Simulation summary

When an O atom (bonded to 2 Ga and 1 Zn; 2.88 Å from the defect) at interstitial H (charge +1; as a hydroxyl; nearest metals Ga at 2.5 Å, Ga at 2.6 Å, Zn at 2.6 Å, In at 2.7 Å and Ga at 2.9 Å) in low-density amorphous InGaZnO4 (5.24 g/cm³) is calculated with DFT-r2SCAN (remark: such values missed their lab check; a learned potential made the glass), the ¹⁷O quadrupole coupling constant (C_Q) is 5.90 MHz and the η (EFG) is 0.30.
We ran r2SCAN ΔSCF on r2SCAN+rVV10 geometries on a surface Ru atom (bonded to 2 H and 9 Ru; 1.2 Å below the adsorbate-free surface's top heavy atom) beside intact adsorbed H2 on Ru(0001)-p(2×2)-O (θ = 1/4, hcp sites) (coverage = 0.99/nm2) (remark: partly dissociated, with a bond stretched by over 18%) and found that its binding energy of the Ru 3d5/2 photoemission line (zero at the Fermi level, calibrated using one measured line) is 279.67 eV, its Ru 3d5/2 core-level shift with respect to the substrate line is -0.33 eV, its Ru 3d5/2 initial-state shift vs. the substrate line is -0.40 eV and its core-hole screening contribution to the Ru 3d5/2 BE shift relative to the substrate signal is 0.07 eV.
We ran DFT-r2SCAN on a Ga dangling bond (backed by three N) with added H near the interface of Al2O3 on Al0.25Ga0.75N(0001) (d = 0.8 Å into Al0.25Ga0.75N, interface 1: Ga-polar Al0.25Ga0.75N(0001)/Al2O3) (remark: one site in one model; a lower structure may be missing; not checked against measurements) and found that its passivation reaction energy relative to H2 molecules, with the Fermi level at Al0.25Ga0.75N midgap (negative if exothermic) is -0.07 eV.
We ran DFT-r2SCAN on a Si dangling bond (backed by three Si, a model of the Pb1 centre) with added F near the interface of (001) silicon with a SiO2 overlayer (0.7 Å from interface 2 on the Si side) (remark: one site in one model; the site was built around H, so may be tight; a lower structure may be missing; not checked against measurements) and found that its binding energy ΔE_b at E_F − E_V(Si) = 0 (reference: F interstitial 7.0 Å into the Si, positive for a bound state) is 2.62 eV, its binding energy relative to interstitial F at a depth of 7.0 Å in the Si (positive if bound) with the Fermi level at Si midgap is 3.00 eV and its BE vs. interstitial F at depth 7.0 Å in Si (E_F at Si CB edge, positive = bound) is 2.99 eV.
When Al substituting for Hf paired with an O vacancy at the 180° domain wall on (010) in polar orthorhombic (Pca2₁) HfO2 (with the tetragonal pattern reversed and the polar layers in register, which is locally Pbca, charge +1, defect at (0, 0, 0) and (0.25, -0.25, -0.25) of the non-polar parent's cell, 3-fold O site, one defect per 53 Å² of wall, wall moving with oxygen staying in its cation tetrahedron) is calculated with HSE06 on r2SCAN+rVV10 geometries (remark: not checked against measurements; uncorrected for its images' field, which can attract the wall), the energy barrier for the domain wall to step through the defect in the easier direction is 0.802 eV, the barrier to the wall stepping through the defect in the less favourable direction is 1.023 eV, the ΔE_barrier for the DW to pass the defect, overall, easier direction is 1.934 eV and the overall DW propagation barrier across the defect site (harder direction) is 2.280 eV.
We ran PBEsol ΔSCF on r2SCAN geometries on a complex of a germanium substitutional and an antimony substitutional in silicon (Si) (charge +1, atom: Ge with 3 Si at 2.38 Å and 1 Sb at 2.60 Å, part of the defect) (remark: such values missed their lab check; one k-point can split like atoms by about 0.3 eV) and found that its Ge 2p binding energy minus that of germanium substituting for silicon in charge state 0 is 0.54 eV.
We ran rev-vdW-DF2 on the (100) facet of HfN, Hf/N-terminated, with adsorbed NH2 (lateral cell area: 1.03 nm²) (remark: not checked against measurements; the program warned about an electronic state) and found that its average formation energy per adsorbate at a coverage of 1.0 nm⁻², relative to gas-phase NH3 and H2 is -1.13 eV, its average formation energy per adsorbate at a coverage of 7.8 nm⁻², relative to gas-phase NH3 and H2 is -1.26 eV, its average formation energy per adsorbate at a coverage of 9.7 nm⁻², relative to gas-phase NH3 and H2 is -1.20 eV and its average formation energy per adsorbate at a coverage of 11.7 nm⁻², relative to gas-phase NH3 and H2 is -1.08 eV.
We ran optB88-vdW//r2SCAN+rVV10 on the reaction NH2* + BuSH → SBu* + NH3 (BuSH = butanethiol) on AlN(0001) fully covered by NH2 and NH3 in a 3:1 ratio, one per top Al site (slab cell with a surface area of 1.00 nm²) (remark: r2SCAN+rVV10 missed its lab check on barriers; the polar slab has an unscreened field; the saddle may be that of another motion) and found that its transition-state energy relative to the adsorbed state is 1.90 eV and its transition-state energy relative to the separated reactants is 1.24 eV.
We ran PBE0-D3(BJ)//ωB97X-D3(BJ) on HfF3Cl → HfF3 + Cl (gas phase) (remark: not checked against measurements) and found that its energy required to break the bond at T = 0 K is 5.23 eV.
We ran LAK + Boltzmann transport with a constant relaxation time on intermetallic Pd2PbBi in #36 (structure optimized with r2SCAN, axes chosen so that c > a > b) (remark: the same calculation in r2SCAN missed its lab check on Hall coefficients for a constant mean free path; a component's sign depends on the scattering that is assumed) and found that its ordinary Hall effect (OHE) coefficient in a weak a-axis magnetic field at 295 K (negative for electrons) is -6.07 ×10⁻¹⁰ m³/C, its low-field ordinary Hall constant at 295 K for a field applied along the b direction (positive if hole-like) is 1.86 ×10⁻¹⁰ m³/C, its R_H (ordinary, B → 0, B ∥ c, T = 295 K, negative if electron-like) is -0.537 ×10⁻¹⁰ m³/C and its directional mean of the ordinary Hall coefficient for ω_cτ ≪ 1 at 295 K (R_H < 0 for electrons) is -1.58 ×10⁻¹⁰ m³/C.
We ran scalar-relativistic ωB97M-V on a two-atom system of uncharged Sn and Sb in free space (lowest-energy electronic solution found, vs. two non-interacting atoms) (remark: not checked against measurements) and found that its V(r = 2.4 Å) is -1.898 eV.
When the dissociation of adsorbed AlO into adsorbed Al and O on Mo(110) is calculated with rev-vdW-DF2 (remark: this method missed its lab check; the saddle has no imaginary mode on a rigid slab), the barrier height from the adsorbed reactant to the transition state is 0.18 eV.